[HISS] C_3≡Si• defect near the interface of SiO2 on the polar faces of 4H-SiC, 0.8 Å into the 4H-SiC from interface 1, the Si face, (0001), of 4H-SiC against SiO2, total charge 0, reaction: Si-Cl + H2O → Si-OH + HCl (remark: one path at one site in one model; an end point may not be fully relaxed; not checked against measurements): forward barrier = 1.74 eV, reverse barrier = 2.05 eV, reaction energy (final less initial state) = -0.30 eV
[B2GP-PLYP-D3(BJ)//ωB97X-D3(BJ)] gas-phase dissociation Ru(C6H6)(cod) → Ru(C6H6) + cod, cod: 1,5-cyclooctadiene (remark: not checked against measurements): bond dissociation energy at 0 K = 4.17 eV
[vdW-DF2] SO2 precursor or reactant on an unpassivated cubic TaN (100) surface, distorted, coverage 0.65 per nm², intact (remark: distant slab atoms move, so it may depend on the cell's size; the thin slab distorts; the surface is metastable, as it has a lower form): shortest bond from adsorbate O to surface Ta = 2.11 Å
[r²SCAN] Er-doped wurtzite GaN with Er on 4.17% of cation sites, stress-free, one quasi-random Ga46Er2N48 cell (remark: not checked against measurements): static permittivity perpendicular to c (at fixed strain) = 9.83, static permittivity along c (at fixed strain) = 10.95
[HSE06 on r²SCAN geometries] amorphous ternary oxide containing gallium and zinc in a mole ratio of 1 to 2, Zn atom (bonded to 4 O; 2.81 Å from the defect) at interstitial H (charge +1; as a hydroxyl; nearest metals Zn at 2.5 Å, Zn at 2.7 Å, Zn at 2.8 Å, Ga at 2.8 Å and Ga at 3.1 Å) (remark: such values missed their lab check; a learned potential made the glass; includes a lasting rearrangement of the glass): quadrupole coupling C_Q of ⁶⁷Zn = -27.5 MHz
[ωB97M-V//ωB97X-D3(BJ)] gas-phase ligand-exchange reaction TaCl5 + SiH(CH3)3 → TaHCl4 + SiCl(CH3)3 (remark: not checked against measurements): activation enthalpy at 298 K (from separated reactants, singlet path) = 43.2 kJ/mol
[r²SCAN+rVV10] parallel-aligned WS2 bilayer undergoing in-plane interlayer translation from AbA BcB to AbA CaC registry, at -4% biaxial strain, sites lettered from the bottom, anions in capitals (remark: not checked against measurements): lattice constant (fixed at the lone layer's with this strain) = 3.046 Å, change in the electrostatic potential step (vacuum above minus below) = 80.6 mV, switchable 2D polarization (half the magnitude of the change in the vertical dipole per area) = 0.357 pC/m, interlayer binding energy = 22.85 meV/Å², sliding barrier = 11.64 meV per unit cell, sliding barrier per area = 1.448 meV/Å²
[PBEsol on r²SCAN geometries] Ta2N (P-31m), Ag on N's site, the lowest of the inequivalent sites, rich limits set by the pure elements or spontaneous vacancies, ignoring other compounds (remark: not checked against measurements): solution energy (Ta-rich, Ag from bulk Ag) = 6.51 eV, solution energy (N-rich, Ag from bulk Ag) = 9.68 eV
[scalar-relativistic r²SCAN] pair of neutral Zr and Pd atoms in vacuum, lowest electronic state found, classical scattering by the repulsive part of the potential, by centre-of-mass energy (remark: not checked against measurements): momentum-transfer cross section (at 100 eV) = 4.57 Å², momentum-transfer cross section (at 300 eV) = 3.03 Å², momentum-transfer cross section (at 1000 eV) = 1.77 Å², momentum-transfer cross section (at 3000 eV) = 0.942 Å²
[one-shot HSE06 on r²SCAN+rVV10 orbitals and geometries] free-standing (001) slab of polar orthorhombic (Pca21) HfO2 with 12 cation layers, polar axis c, bare, faces named by its polarization as cut (remark: not checked against measurements; the film left that phase as it relaxed, and what it became depends on the search; the phase may yet survive in DFT; a lower form may have been missed): excess energy per surface area (mean of both faces, relative to the crystal) = 1.486 J/m², energy relative to the bulk monoclinic (P21/c) phase = 274.4 meV per cation
[r²SCAN+rVV10] initially clean Mo(100) after adsorption of 7.6 Cl atoms per nm², 0.79 nm² cell (remark: r2SCAN+rVV10's magnetism here may be an artefact): mean Bader charge (added Cl bonded to 2 Mo) = -0.59 e, mean Cl-Mo bond length (added Cl bonded to 2 Mo) = 2.503 Å
[r²SCAN+rVV10//rev-vdW-DF2] H atom transfer from adsorbed SiH3OCH(CH3)2 to the Si-terminated C54-TiSi2(111) surface, leaving SiH2OCH(CH3)2* (remark: not checked against measurements): reaction energy (each species adsorbed separately) = -0.52 eV